[r²SCAN+rVV10] clean TiN (100) facet, reaction Mo(MeCp)(CO)2(NO) → O* + C8H7MoNO2* (Mo(MeCp)(CO)2(NO) = dicarbonyl(methylcyclopentadienyl)(nitrosyl)molybdenum), 1.16 nm² periodic slab model: N–O separation at the saddle point for the bond that breaks = 1.73 Å, lower bound on the imaginary frequency of the transition state = 445 cm⁻¹, zero-point vibrational energy (ZPVE) correction to the transition-state energy vs separated reactants = -0.06 eV